| compound | case | method | effective coordination of O atoms | mean bond length at O sites [Å] |
|---|---|---|---|---|
| Al,Ta:HfO2, orthorhombic Pbcn, 3.12% Al + 3.12% Ta on cation sites | stress-free, one quasi-random Hf30AlTaO64 cell | r2SCAN+rVV10 | 2.9 | 2.071 |